First-principles data

crystal, space group, system, method, typical nearest-neighbor distance d(V–V) [Å], typical dNN(V→W) [Å], typical nearest-neighbor distance d(W–W) [Å]
cubic W, Im-3m, "random distribution of V on the W sublattice, 6.0 per 100 lattice sites", PBEsol, 3.20, 2.69, 2.70